Simulation summary

| Compound | Space group | Case | Method | Remark | Result |
|---|---|---|---|---|---|
| bixbyite Sc2O3 | - | Zr_Sc-Mg_Sc, charge 0, on the Sc site with 6 O at 2.12 Å and the Sc site with 6 O at 2.08 to 2.16 Å, atom: Mg with 6 O at 2.09 to 2.17 Å, part of the defect | r2SCAN ΔSCF | such values missed their lab check, which had only other elements; the frozen core may make Mg's shifts 10 to 20% too large | ΔEB(Mg 2p) relative to Mg_Sc (q = -1) 0.32 eV; initial-state Mg 2p binding-energy shift with respect to the Mg_Sc defect with charge -1 0.31 eV; final-state component of the Mg 2p CLS (vs. Mg_Sc with q = -1) 0.01 eV |
| antiferrodistortive SrTiO3 | - | V_O-Mg_Ti, charge 0, on the O site with 2 Ti at 1.96 Å and 4 Sr at 2.76 Å, atom: Mg with 5 O at 1.93 to 2.00 Å, part of the defect | PBEsol ΔSCF on r2SCAN geometries | such values missed their lab check, which had only other elements; the frozen core may make Mg's shifts 10 to 20% too large | ΔEB(Mg 2p) relative to Mg_Ti (q = -2) 0.34 eV |
| zinc-blende BN | - | V_N-Mg_B, charge 0, atom: Mg with 3 N at 1.91 Å and 3 B at 2.36 Å, part of the defect | PBEsol ΔSCF on r2SCAN geometries | such values missed their lab check, which had only other elements; the frozen core may make Mg's shifts 10 to 20% too large | ΔEB(Mg 2p) relative to Mg_B (q = -1) 1.45 eV |
| monoclinic HfO2 | P21/c | Mg on Hf's site next to Ti on Hf's site, charge -2, atom: Mg with 7 O at 2.07 to 2.49 Å, part of the defect | PBEsol ΔSCF on r2SCAN geometries | such values missed their lab check, which had only other elements; the frozen core may make Mg's shifts 10 to 20% too large | ΔEB(Mg 2p) relative to Mg_Hf (q = -2) 0.16 eV |
| 4H-SiC | P63mc | Mg on Si's site next to Si on C's site, 4H polytype, charge 0, on the Si site with 4 C at 1.88 to 1.89 Å and the C site with 4 Si at 1.89 Å, atom: Mg with 4 C at 2.02 to 2.25 Å and 4 Si at 2.44 to 2.55 Å, part of the defect | HSE06 ΔSCF on r2SCAN geometries | such values missed their lab check, which had only other elements; the frozen core may make Mg's shifts 10 to 20% too large | ΔEB(Mg 2p) relative to Mg_Si (q = -2) 1.54 eV |
| MgO | - | V_O-Al_Mg, charge +1, atom: Mg with 5 O at 2.08 to 2.12 Å, 2.1 Å from the defect | HSE06 ΔSCF on r2SCAN geometries | such values missed their lab check, which had only other elements; the frozen core may make Mg's shifts 10 to 20% too large | change in magnesium 2p binding energy from its perfect-crystal value 0.10 eV |
| m-ZrO2 | - | Ti_Zr-Mg_Zr, charge -2, atom: Mg with 7 O at 2.08 to 2.53 Å, part of the defect | r2SCAN ΔSCF | such values missed their lab check, which had only other elements; the frozen core may make Mg's shifts 10 to 20% too large | ΔEB(Mg 2p) relative to Mg_Zr (q = -2) 0.16 eV; initial-state Mg 2p binding-energy shift with respect to the Mg_Zr defect with charge -2 0.16 eV; final-state component of the Mg 2p CLS (vs. Mg_Zr with q = -2) 0.00 eV |
| rhombohedral LaAlO3 | R-3c | Ca on La's site next to Mg on Al's site, charge 0, atom: Mg with 6 O at 1.96 to 2.14 Å, part of the defect | r2SCAN ΔSCF | such values missed their lab check, which had only other elements; the frozen core may make Mg's shifts 10 to 20% too large | ΔEB(Mg 2p) relative to Mg_Al (q = -1) 0.43 eV; initial-state Mg 2p binding-energy shift with respect to the Mg_Al defect with charge -1 0.41 eV; final-state component of the Mg 2p CLS (vs. Mg_Al with q = -1) 0.02 eV |